Computed values

[r2SCAN+rVV10] polar Pca2₁ HfO2 containing Ba on 6.25% of cation sites together with compensating O-site vacancies on 3.12% of O sites, film orientation (111), biaxial strain 0%, alloy model: one Hf30Ba2O62 SQS, domain state: single, tensor axes: 1 = long axis, 3 = P direction from the fluorite reference (remark: not checked against measurements): e33 piezoelectric coefficient = -1.50 C/m2, e31 piezoelectric coefficient = -1.58 C/m2, e32 piezoelectric coefficient = -1.80 C/m2, e15 piezoelectric coefficient = -0.32 C/m2, e24 piezoelectric coefficient = 0.44 C/m2
[DFT (PBEsol)] polar Pca2₁ Hf0.75Zr0.25O2 containing Sc on 12.5% of cation sites together with compensating O-site vacancies on 3.12% of O sites, 0 GPa, Hf21Zr7Sc4O62 quasirandom supercell, single configuration, single domain, 1-axis on the long axis, 3-axis on the polarization vector as defined from cubic fluorite (remark: not checked against measurements; functionals disagree widely): e33 piezoelectric coefficient = -0.61 C/m2
[DFT (PBEsol)] polar orthorhombic (Pca21) ZrO2 with Al on 6.25% of the cation sites and H on 3.12% of the anion sites, 0 GPa, Zr30Al2O62H2 quasirandom supercell, single configuration, single domain, 1-axis on the long axis, 3-axis on the polarization vector as defined from cubic fluorite (remark: not checked against measurements): e33 piezoelectric coefficient = -1.93 C/m2, e31 piezoelectric coefficient = -1.64 C/m2, e32 piezoelectric coefficient = -1.87 C/m2, e15 piezoelectric coefficient = -0.26 C/m2, e24 piezoelectric coefficient = 0.80 C/m2
[DFT (PBEsol)] polar orthorhombic (Pca21) Hf0.5Zr0.5O2 with Ta on 12.5% of the cation sites and N on 6.25% of the anion sites, 0 GPa, Hf14Zr14Ta4O60N4 quasirandom supercell, single configuration, single domain, 1-axis on the long axis, 3-axis on the polarization vector as defined from cubic fluorite (remark: not checked against measurements): e33 piezoelectric coefficient = -1.22 C/m2, e31 piezoelectric coefficient = -1.75 C/m2, e32 piezoelectric coefficient = -1.58 C/m2, e15 piezoelectric coefficient = -0.34 C/m2, e24 piezoelectric coefficient = 0.76 C/m2
[r2SCAN meta-GGA] polar orthorhombic (Pca21) Hf0.25Zr0.75O2 with Si on 3.12% of the cation sites, stress-free, one quasi-random Zr24Hf7SiO64 cell, single domain, axis 1 the long one and 3 along the polarization as counted from fluorite (remark: not checked against measurements): e33 piezoelectric coefficient = -1.64 C/m2, e31 piezoelectric coefficient = -2.22 C/m2, e32 piezoelectric coefficient = -1.79 C/m2, e15 piezoelectric coefficient = -0.47 C/m2, e24 piezoelectric coefficient = 0.88 C/m2
[DFT (PBEsol)] wurtzite ZnO with Ge on 2.08% of the cation sites and compensating vacancies on 2.08% of the cation sites, stress-free, one quasi-random Zn46GeO48 cell, single domain (remark: not checked against measurements): e33 piezoelectric coefficient = 1.22 C/m2, e31 piezoelectric coefficient = -0.64 C/m2, e15 piezoelectric coefficient = -0.48 C/m2, effective e31 of a clamped film = -1.24 C/m2